First-principles data

Formula, Case, Method, Remark, Result
bare Ru(0001), "surface Ru atom (bonded to 9 Ru, and to N and Ta of the adsorbate; 0.2 Å above the adsorbate-free surface's top heavy atom; one of 3 alike) beside the adsorbed product of the step Ta(NMe2)5 → Ta(NMe2)4* + NMe2*, coverage 0.99 per nm²", r2SCAN ΔSCF on r2SCAN+rVV10 geometries, "its lab check passed, but had no case like this; the product may have lower forms", "core-level Ru 3d5/2 binding energy (from the Fermi level, calibrated to one measured line) 279.82 eV; core-level Ru 3d5/2 binding-energy shift (relative to the substrate's own line) -0.17 eV; initial-state part of the Ru 3d5/2 shift (relative to the substrate's own line) -0.20 eV; final-state (screening) part of the Ru 3d5/2 shift (relative to the substrate's own line) 0.03 eV"
α-cristobalite SiO2(101) surface with 4.9 single silanols/nm², "etch step (*O)3GeF + HF(g) → (*O)2GeF2 + *OH (HF breaking the Ge-O back bond; Ge in place of the reacting Si atom), computational cell spanning 1.63 nm² in the surface plane", transition-state theory on HSE06-D3(BJ)//r2SCAN+rVV10, r2SCAN+rVV10 missed its lab check on barriers; a lower path may exist, "log10 of the rate of crossing the barrier in s⁻¹ (from the gas at 1 Torr, per free site, 25 °C) -11.5; log10 of the rate of crossing the barrier in s⁻¹ (from the gas at 1 Torr, per free site, 250 °C) -5.6; log10 of the rate of crossing the barrier in s⁻¹ (from the gas at 1 Torr, per free site, 600 °C) -2.3; log10 of the rate constant of crossing the barrier in s⁻¹ (from the adsorbed state, 25 °C) -11.3; log10 of the rate constant of crossing the barrier in s⁻¹ (from the adsorbed state, 250 °C) -1.2; log10 of the rate constant of crossing the barrier in s⁻¹ (from the adsorbed state, 600 °C) 4.1"